First-principles data

According to r2SCAN, CuNa5O4 [C2/m, #12] has a density of 2.935 g/cc, a ⟨dNN⟩ of 2.067 Å, an a-axis length of 5.402 Å, a b of 9.961 Å, a c of 5.417 Å and a β (conventional cell) of 109.8 degrees. According to r2SCAN, Ac2SeSCl2 [P-4m2, #115] has a density of 5.786 g/cc, a ⟨dNN⟩ of 3.086 Å, a mean S–neighbor distance (4 nearest neighbors) of 3.068 Å and a mean Se–neighbor distance (4 nearest neighbors) of 3.121 Å. At the PBEsol level, Cu3Mo [P4/mmm, #123] shows a density of 9.636 g/cc, a ⟨dNN⟩ of 2.528 Å, an a-axis length of 2.577 Å, a c of 7.437 Å and a mean Mo-site bond distance (CN = 12) of 2.658 Å. According to r2SCAN, GaFe2C [C2/m, #12] (remark: not the ground state) has a density of 7.609 g/cc, a ⟨dNN⟩ of 2.094 Å, an a-axis length of 4.872 Å, a b of 2.813 Å, a c of 6.369 Å and a β (conventional cell) of 104.7 degrees. According to r2SCAN, CdAu4Ni [P4/mmm, #123] has a density of 15.91 g/cc, a ⟨dNN⟩ of 2.765 Å, an a-axis length of 3.032 Å, a c of 10.88 Å and a mean Cd-site bond distance (CN = 12) of 2.953 Å. According to r2SCAN, SnZnCaBa [F-43m, #216] has a density of 4.720 g/cc, a ⟨dNN⟩ of 3.457 Å, an a-axis length of 7.983 Å and a mean Sn-site bond distance (CN = 8) of 3.457 Å. According to HSE06, CsK3AuCl3 [Pm-3m] has a density of 3.057 g/cc, a ⟨dNN⟩ of 3.350 Å, an a-axis length of 6.699 Å, a mean K–neighbor distance (6 nearest neighbors) of 3.350 Å and a mean Cs–neighbor distance (6 nearest neighbors) of 3.350 Å. According to r2SCAN, V2Mn3O8 [P-1, #2] has a density of 3.919 g/cc, a ⟨dNN⟩ of 1.792 Å, an a-axis length of 5.356 Å, a b of 5.357 Å, a c of 6.753 Å and a mean first-shell distance ⟨R⟩ for the Mn site of 2.075 Å. According to r2SCAN, Ga2S3 [R-3c, #167] has a density of 4.304 g/cc, a ⟨dNN⟩ of 2.390 Å, an a-axis length of 6.147 Å, a c of 16.67 Å and a mean Ga-site bond distance (CN = 6) of 2.466 Å. In the lab, Ga2S3 (Cc) shows a density of 3.65 g/cm³ (298 K). At the r2SCAN level, In2B2PSbAs2 [Pm] shows a density of 5.523 g/cc and a β (conventional cell) of 90.06 degrees. At the PBEsol level, ScGd3C [Pm-3m, #221] shows a density of 7.134 g/cc, a ⟨dNN⟩ of 2.693 Å, an a-axis length of 4.974 Å and a mean C-site bond distance (CN = 6) of 2.487 Å. At the r2SCAN level, Y4PAsBiSb [P2/m, #10] shows a density of 6.081 g/cc, a ⟨dNN⟩ of 2.946 Å, an a-axis length of 7.313 Å, a b of 4.219 Å, a c of 7.423 Å and a β (conventional cell) of 109.1 degrees. At the r2SCAN level, Ru2YSb2 [I4/mmm, #139] shows a density of 8.467 g/cc, a ⟨dNN⟩ of 2.726 Å, an a-axis length of 4.388 Å, a c of 10.89 Å and a mean Y-site bond distance (CN = 16) of 3.453 Å. According to r2SCAN, chalcopyrite MgSiN2 has a density of 3.167 g/cc, a ⟨dNN⟩ of 1.835 Å, an a-axis length of 4.588 Å, a c of 8.013 Å and a mean Mg-site bond distance (CN = 4) of 2.090 Å. Experimentally, MgSiN2 (Pna21) has a density of 3140 kg/m³ (ceramic, 300 K). According to PBEsol, Mg2InNbO6 [R3] has a density of 5.223 g/cc, a ⟨dNN⟩ of 1.993 Å, an a-axis length of 5.246 Å, a c of 14.10 Å and a mean In-site bond distance (CN = 3) of 2.088 Å. According to r2SCAN, Zn2SrCl6 [C2/m, #12] has a density of 2.798 g/cc, a ⟨dNN⟩ of 2.326 Å, an a-axis length of 13.47 Å, a b of 5.290 Å, a c of 9.403 Å and a β (conventional cell) of 130.2 degrees. According to HSE06, B1 YN (-1.5% uniaxial strain along [001]) has a density of 5.926 g/cc, a ⟨dNN⟩ of 2.404 Å, a shortest N–neighbor distance in the first coordination shell of 2.404 Å, a maximum first-shell bond length around nitrogen of 2.449 Å and a mean ε_trans of 0.329 %. Experimentally, unstrained YN (cubic, Fm-3m) has a density of 5.87 g/cm³. According to r2SCAN, ZrScSi2Sb2 [P4mm, #99] has a density of 5.877 g/cc, a ⟨dNN⟩ of 2.813 Å, an a-axis length of 3.730 Å, a c of 8.852 Å and a mean Sb-site bond distance (CN = 9) of 3.115 Å. At the r2SCAN level, RhAsSe [P213, #198] shows a density of 8.021 g/cc, a ⟨dNN⟩ of 2.443 Å, an a-axis length of 5.969 Å and a mean Se-site bond distance (CN = 4) of 2.497 Å. In experiments on RhAsSe (pyrite-type derivative), the density is 8.16 g/cm³ (298 K, X-ray density). At the r2SCAN level, Cd6S5Se [C2/m, #12] shows a density of 6.102 g/cc, a ⟨dNN⟩ of 2.708 Å, an a-axis length of 6.729 Å, a b of 11.65 Å, a c of 6.726 Å and a β (conventional cell) of 109.5 degrees. According to r2SCAN, ZrScAu2 [P4mm] has a density of 11.06 g/cc, a ⟨dNN⟩ of 2.847 Å, a mean Zr–neighbor distance (14 nearest neighbors) of 3.192 Å and a mean Sc–neighbor distance (14 nearest neighbors) of 3.183 Å. According to r2SCAN+rVV10, GaTaSeCl4 [C2, #5] has a density of 4.272 g/cc, a ⟨dNN⟩ of 2.415 Å, an a-axis length of 10.98 Å, a b of 5.671 Å, a c of 6.537 Å and a β (conventional cell) of 115.8 degrees. At the r2SCAN+rVV10 level, Pt4S2SeOTe4 [Cm, #8] shows a density of 9.741 g/cc, a ⟨dNN⟩ of 2.473 Å, an a-axis length of 20.78 Å, a b of 3.815 Å, a c of 6.516 Å and a β (conventional cell) of 106.9 degrees. At the r2SCAN level, RuWVC [P-6m2, #187] shows a density of 11.94 g/cc, a ⟨dNN⟩ of 2.202 Å, an a-axis length of 2.914 Å, a c of 13.16 Å and a mean V-site bond distance (CN = 3) of 1.997 Å.